Computed values

process CHF<sub>2</sub>Br(g) + e⁻ → CHFBr(g) + F⁺(g) + 2e⁻ / ωB97M-V//ωB97X-D3(BJ) / E<sub>th</sub> (thermochemical, 0 K): 22.49 eV
otherwise H-terminated Si(001)-(2×1) with rebonded SB steps, reaction NH3(g) → NH2* + H* (dissociative adsorption) at two neighbouring rebonded atoms at a step's foot (bare Si and bare Si), 4.73 nm² cell / transition-state theory on r²SCAN+rVV10 (remark: this method missed its lab check on barriers) / log10[k(400 °C)/s⁻¹], starting from the adsorbed state: 11.1 / log10[k(600 °C)/s⁻¹], starting from the adsorbed state: 11.4 / log10[k(800 °C)/s⁻¹], starting from the adsorbed state: 11.7 / log10[k(1000 °C)/s⁻¹], starting from the adsorbed state: 11.9
amorphous organosilicate dielectric (SiCOH) containing one -CH3 group per silicon atom (simulated as Si<sub>22</sub>C<sub>22</sub>O<sub>33</sub>H<sub>66</sub>), one H2O molecule, at one cell's lowest site, centred 2.29 Å from the nearest atom of the undisturbed glass, closest contact H to O 2.09 Å / r²SCAN on r²SCAN+rVV10 geometries (remark: not checked against measurements; the glass is a bond-switching model) / solution energy (relative to the free gas, negative if bound): -0.31 eV
3C-SiC (space group F-43m) / HSE06 / Si–C distance to the 4 nearest C neighbors: 1.88 Å / k<sub>stretch</sub>(Si–C) for the 4 nearest C atoms: 10.5 eV/Å²
gaseous AlMe3(PH3), name: trimethyl(phosphine)aluminium / ωB97M-V//ωB97X-D3(BJ) / positive-ion energy change on relaxing from the neutral's geometry: -0.95 eV
gaseous Ta(NtBu)Cl3⁻, doublet, anion of: (tert-butylimido)trichlorotantalum / ωB97X-D3(BJ) / Hirshfeld atomic charge of Ta: 0.41 e / net Hirshfeld charge on the t-butylimido ligand: -0.41 e / algebraically smallest Hirshfeld charge of an individual chlorine atom: -0.35 e / highest q<sub>Hirshfeld</sub> among the Cl atoms: -0.29 e / net Hirshfeld spin population at the Ta site: 0.82 / Hirshfeld spin population on the NtBu ligand: -0.01
gas-phase reaction [AlH2Me]2 → 2 AlH2Me / a collision-limit estimate on r²SCAN-D4//PBE0-D3(BJ) (remark: not checked against measurements) / common logarithm of an upper bound on the high-pressure-limit rate constant in s⁻¹ at 200 °C: 0.6 / common logarithm of an upper bound on the high-pressure-limit rate constant in s⁻¹ at 300 °C: 3.6 / common logarithm of an upper bound on the high-pressure-limit rate constant in s⁻¹ at 400 °C: 5.6
SiGe (F-43m) with Sb on 1.56% of the Si sites (3.7×10²⁰ cm⁻³), ordered alloy, periodic array of neutral dopants, at the undoped r2SCAN lattice, no spin-orbit coupling / HSE06 on r²SCAN geometries (remark: not checked against measurements) / energy of the L valley above the CBM (undoped): 0.427 eV / doping-induced change in the conduction valley offset E<sub>L</sub> − E<sub>c</sub>: 0.000 eV